When O-doped stepped Ir(211) (one dopant atom on the Ir site 4.6 Å below the surface) (off-site relaxation of O) is calculated with rev-vdW-DF2 (remark: this method missed its lab check on pure metals), the substitution energy ΔE_sub (O reservoir: H2O gas minus H2, Ir reservoir: solid Ir) is 4.15 eV.